formula & symmetry & theory & refractive index n (λ → ∞) & electronic dielectric constant & refractive index n (λ = 589 nm) & Δn (long-wavelength limit) & birefringence at a wavelength of 589 nm & energy at which direct absorption first reaches 1 per micrometre [eV] \\
\hline
monoclinic Bi$_2$GaS$_4$Cl & No. 12 & r²SCAN+rVV10 shifted to the HSE06 gap & 3.01 & 9.04 & 3.34 & 0.234 & 0.306 & 2.47 \\
trigonal HoYCBr$_2$ & No. 156 & r²SCAN+rVV10 shifted to the HSE06 gap & 2.60 & 6.78 & 2.52 & 0.296 & 0.107 & 1.62 \\